Calculated properties

We ran B2GP-PLYP-D3(BJ)//ωB97X-D3(BJ) on the vapor-phase elimination of atomic Cl from MoCl₂Br₃ to give MoClBr₃ (remark: not checked against measurements) and found that its BDE(0 K) is 2.04 eV.
We ran B2GP-PLYP-D3(BJ)//ωB97X-D3(BJ) on the vapor-phase elimination of atomic F from RhF(CO)₃ to give Rh(CO)₃ (remark: not checked against measurements) and found that its BDE(0 K) is 4.19 eV.
When the gas-phase dissociation CHF2CH2 → CHF2 + CH2 (parent molecule: 2,2-difluoroethyl radical) is calculated with PBE0-D3(BJ)//ωB97X-D3(BJ) (remark: not checked against measurements), the BDE(0 K) is 4.31 eV.
We ran PBE0-D3(BJ)//ωB97X-D3(BJ) on the gas-phase dissociation Si2HCl5 → Si(SiCl3)Cl2 + H (parent molecule: pentachlorodisilane) (remark: not checked against measurements) and found that its BDE(0 K) is 3.53 eV.